First-principles data

α-cristobalite SiO2(101) with 4.9 single silanols per nm², band of the O-H stretch of OH bonded to Hf (the highest in wavenumber of 3 such; one mode per cell) at the reacting site before the step Hf-O-H* + Zr(NMe2)4 → Hf-O-Zr(NMe2)3* + HNMe2 (earlier: HfCl4 binds at O-H and loses Cl as HCl, then H2O replaces the grafted group's Cl with OH, releasing HCl (three times)), 1.6 nm² cell | r²SCAN+rVV10 (remark: not checked against measurements) | integrated IR absorption intensity per cell, polarised along the surface normal: 100 km/mol